DFT results

1. monoclinic CdAg2GeSe2Te2 in C2, #5, -1% uniaxial deformation along [010]: PBEsol cell volume per atom 28 Å³/atom